First-principles data

[BEEF-vdW] ZrPd6Bi [P4/mmm]: formation energy = -0.5 eV per atom
[r2SCAN+D3(BJ)] tetragonal RuBi4Br2 [I4/m]: lattice constant c = 6.784 Å, mean distance to the nearest neighbour = 2.864 Å, shortest distance from Ru to its first shell of neighbours = 2.769 Å, longest distance from Ru to its first shell of neighbours = 2.902 Å